Computed values

At the LAK ΔSCF on r²SCAN geometries level, the metal atom (of those within 4 Å) whose 1s level changes most at an O vacancy (charge +2) in amorphous In-Ga-Zn oxide (In:Ga:Zn = 1:3:6) (remark: not checked against measurements; a learned potential made the glass; most sites include a lasting rearrangement of the glass) shows a scatter (1σ) of the core-level Ga 2p binding-energy shift (over 7 sites where that is Ga) of 0.40 eV and a scatter (1σ) of the core-level In 3d binding-energy shift (over 6 sites where that is In) of 0.26 eV.
At the r²SCAN on HSE06 geometries level, a manganese dopant on a gallium site complexed with a gallium-site vacancy in GaN (charge -3, spin 2, about Cs symmetry, nucleus: Ga with 4 N at 1.87 to 1.97 Å, 3.14 Å from the atom with the most spin, mean of 2 alike) (remark: may be spin-contaminated) shows a quadrupole coupling eQVzz/h of ⁶⁹Ga of -21.6 MHz and a net spin on the atom (in its Voronoi cell) of 0.019 electrons.
At the hybrid DFT (HSE06) level, near-interface O vacancy in Al<sub>2</sub>O<sub>3</sub>/In<sub>0.5</sub>Ga<sub>0.5</sub>As(110) (2.5 Å into the amorphous Al2O3 from interface 2, the lower (110) face of In0.5Ga0.5As against Al2O3, at a site bonded to 3 Al) (remark: one site in one model; one charge is only metastable; includes a wider rearrangement of the stack; not converged with the cell's size; a lower structure may be missing; this method missed its lab check; includes rebonding) shows a mass-weighted displacement ΔQ between the charge states (+2/+1) of 16.4 amu^½ Å.
According to r²SCAN with a full core hole, an O atom (neighbours Zn at 2.02 Å (which has 5 O), In at 2.18 Å (6 O), In at 2.25 Å (6 O), In at 2.25 Å (6 O)) in In-Ga-Zn oxide (amorphous, 3:1:1 metal atomic ratio) (melt-quench model no. 7, without defects, 1 eV smearing, energy calibration from the experimental ZnO peak position) (remark: not checked against measurements; a learned potential made the glass) has a peak cross-section of the O K-edge absorption (1st of 2 peaks) of 1.45 Mb and a peak cross-section of the O K-edge absorption (2nd of 2 peaks) of 0.76 Mb.